Simulation summary

* Pt4Cu7 (#1): r²SCAN plasma energy 4.66 eV, √⟨v_F²⟩ 5.11 ×10⁵ m/s, bulk resistivity × electron mean free path 12.9 ×10⁻¹⁶ Ω m², smallest principal plasma frequency 3.91 eV, ω_p,max 5.32 eV, resistivity–mean free path product along the best axis 10.4 ×10⁻¹⁶ Ω m²
* La6NTe5 (#12): r2SCAN+rVV10 plasma energy 2.66 eV, √⟨v_F²⟩ 3.57 ×10⁵ m/s, bulk resistivity × electron mean free path 25.9 ×10⁻¹⁶ Ω m², smallest principal plasma frequency 2.55 eV, ω_p,max 2.84 eV, resistivity–mean free path product along the best axis 23.7 ×10⁻¹⁶ Ω m²
* Ca4Ge5Si2 (#10): r²SCAN plasma energy 3.41 eV, √⟨v_F²⟩ 5.10 ×10⁵ m/s, bulk resistivity × electron mean free path 23.2 ×10⁻¹⁶ Ω m², smallest principal plasma frequency 3.03 eV, ω_p,max 3.94 eV, resistivity–mean free path product along the best axis 18.9 ×10⁻¹⁶ Ω m²
* SrRh2Zn3 (#63): r²SCAN plasma energy 3.21 eV, √⟨v_F²⟩ 4.53 ×10⁵ m/s, bulk resistivity × electron mean free path 23.0 ×10⁻¹⁶ Ω m², smallest principal plasma frequency 2.75 eV, ω_p,max 3.85 eV, resistivity–mean free path product along the best axis 17.6 ×10⁻¹⁶ Ω m²
* CaPdP (#187): r²SCAN plasma energy 5.18 eV, √⟨v_F²⟩ 6.79 ×10⁵ m/s, bulk resistivity × electron mean free path 14.9 ×10⁻¹⁶ Ω m², smallest principal plasma frequency 0.70 eV, ω_p,max 6.32 eV, resistivity–mean free path product along the best axis 10.0 ×10⁻¹⁶ Ω m²
* MgHfIr2 (#123): r²SCAN plasma energy 2.89 eV, √⟨v_F²⟩ 4.78 ×10⁵ m/s, bulk resistivity × electron mean free path 33.9 ×10⁻¹⁶ Ω m², smallest principal plasma frequency 0.80 eV, ω_p,max 3.50 eV, resistivity–mean free path product along the best axis 23.5 ×10⁻¹⁶ Ω m²
* CaY2CSb (P4/mmm): r²SCAN plasma energy 3.44 eV, √⟨v_F²⟩ 5.22 ×10⁵ m/s, bulk resistivity × electron mean free path 22.2 ×10⁻¹⁶ Ω m², smallest principal plasma frequency 3.30 eV, ω_p,max 3.70 eV, resistivity–mean free path product along the best axis 20.2 ×10⁻¹⁶ Ω m²
* BaCo2Ga3 (#63): r²SCAN plasma energy 1.76 eV, √⟨v_F²⟩ 2.04 ×10⁵ m/s, bulk resistivity × electron mean free path 35.8 ×10⁻¹⁶ Ω m², smallest principal plasma frequency 1.31 eV, ω_p,max 2.09 eV, resistivity–mean free path product along the best axis 26.4 ×10⁻¹⁶ Ω m²
* Hf2NiRu (#123): r²SCAN plasma energy 3.44 eV, √⟨v_F²⟩ 3.54 ×10⁵ m/s, bulk resistivity × electron mean free path 16.8 ×10⁻¹⁶ Ω m², smallest principal plasma frequency 3.10 eV, ω_p,max 4.04 eV, resistivity–mean free path product along the best axis 12.5 ×10⁻¹⁶ Ω m²
* Cr2Ni5Rh5 (C2/m): r²SCAN plasma energy 4.37 eV, √⟨v_F²⟩ 3.03 ×10⁵ m/s, bulk resistivity × electron mean free path 8.89 ×10⁻¹⁶ Ω m², smallest principal plasma frequency 3.87 eV, ω_p,max 4.88 eV, resistivity–mean free path product along the best axis 7.14 ×10⁻¹⁶ Ω m²
* Ba3Sb2F (#63): r2SCAN+rVV10 plasma energy 2.30 eV, √⟨v_F²⟩ 4.89 ×10⁵ m/s, bulk resistivity × electron mean free path 52.0 ×10⁻¹⁶ Ω m², smallest principal plasma frequency 0.09 eV, ω_p,max 3.19 eV, resistivity–mean free path product along the best axis 33.3 ×10⁻¹⁶ Ω m²
* SrNiZn2Ga (#44): r²SCAN plasma energy 5.00 eV, √⟨v_F²⟩ 6.47 ×10⁵ m/s, bulk resistivity × electron mean free path 13.1 ×10⁻¹⁶ Ω m², smallest principal plasma frequency 4.18 eV, ω_p,max 5.45 eV, resistivity–mean free path product along the best axis 11.2 ×10⁻¹⁶ Ω m²
* Ba2GaSnN (P21/m): r2SCAN+rVV10 plasma energy 0.75 eV, √⟨v_F²⟩ 2.92 ×10⁵ m/s, bulk resistivity × electron mean free path 285 ×10⁻¹⁶ Ω m², smallest principal plasma frequency 0.35 eV, ω_p,max 1.13 eV, resistivity–mean free path product along the best axis 143 ×10⁻¹⁶ Ω m²
* CoNiPd2As2 (#72): r²SCAN plasma energy 3.80 eV, √⟨v_F²⟩ 4.49 ×10⁵ m/s, bulk resistivity × electron mean free path 16.4 ×10⁻¹⁶ Ω m², smallest principal plasma frequency 2.42 eV, ω_p,max 4.33 eV, resistivity–mean free path product along the best axis 13.1 ×10⁻¹⁶ Ω m²
* NiRh4CuIn2 (P4/mmm): r²SCAN plasma energy 4.46 eV, √⟨v_F²⟩ 4.84 ×10⁵ m/s, bulk resistivity × electron mean free path 14.8 ×10⁻¹⁶ Ω m², smallest principal plasma frequency 4.32 eV, ω_p,max 4.52 eV, resistivity–mean free path product along the best axis 14.3 ×10⁻¹⁶ Ω m²
* Ba2Rh3PdSn4 (#115): r²SCAN plasma energy 3.74 eV, √⟨v_F²⟩ 4.19 ×10⁵ m/s, bulk resistivity × electron mean free path 15.8 ×10⁻¹⁶ Ω m², smallest principal plasma frequency 2.05 eV, ω_p,max 4.34 eV, resistivity–mean free path product along the best axis 11.7 ×10⁻¹⁶ Ω m²
* MnPtZn2 (#225): r²SCAN plasma energy 7.06 eV, √⟨v_F²⟩ 9.52 ×10⁵ m/s, bulk resistivity × electron mean free path 9.87 ×10⁻¹⁶ Ω m², spin polarization P of the electric current 47 %
* V3Ir4Al8 (Pm-3m): r²SCAN plasma energy 3.86 eV, √⟨v_F²⟩ 3.90 ×10⁵ m/s, bulk resistivity × electron mean free path 15.2 ×10⁻¹⁶ Ω m², spin polarization P of the electric current -27 %
* La2ScRh4Si3 (#115): r²SCAN plasma energy 3.42 eV, √⟨v_F²⟩ 4.02 ×10⁵ m/s, bulk resistivity × electron mean free path 17.5 ×10⁻¹⁶ Ω m², smallest principal plasma frequency 2.91 eV, ω_p,max 3.65 eV, resistivity–mean free path product along the best axis 15.0 ×10⁻¹⁶ Ω m²
* La4Si3 (#220): r²SCAN plasma energy 0.46 eV, √⟨v_F²⟩ 3.33 ×10⁵ m/s, bulk resistivity × electron mean free path 834 ×10⁻¹⁶ Ω m²
* La4GeTe3 (#139): r2SCAN+rVV10 plasma energy 3.47 eV, √⟨v_F²⟩ 5.86 ×10⁵ m/s, bulk resistivity × electron mean free path 24.7 ×10⁻¹⁶ Ω m², smallest principal plasma frequency 3.18 eV, ω_p,max 3.60 eV, resistivity–mean free path product along the best axis 23.0 ×10⁻¹⁶ Ω m²
* Mn2CuGa4 (#139): r²SCAN plasma energy 5.55 eV, √⟨v_F²⟩ 7.61 ×10⁵ m/s, bulk resistivity × electron mean free path 13.1 ×10⁻¹⁶ Ω m², smallest principal plasma frequency 5.47 eV, ω_p,max 5.69 eV, resistivity–mean free path product along the best axis 11.9 ×10⁻¹⁶ Ω m²
* La2Y2CBi2 (I4/mmm): r2SCAN+rVV10 plasma energy 2.62 eV, √⟨v_F²⟩ 3.08 ×10⁵ m/s, bulk resistivity × electron mean free path 25.4 ×10⁻¹⁶ Ω m², smallest principal plasma frequency 2.32 eV, ω_p,max 2.75 eV, resistivity–mean free path product along the best axis 23.2 ×10⁻¹⁶ Ω m²
* CuAu2ZnGa (P21/m): r²SCAN plasma energy 5.90 eV, √⟨v_F²⟩ 9.49 ×10⁵ m/s, bulk resistivity × electron mean free path 14.3 ×10⁻¹⁶ Ω m², smallest principal plasma frequency 5.65 eV, ω_p,max 6.04 eV, resistivity–mean free path product along the best axis 13.6 ×10⁻¹⁶ Ω m²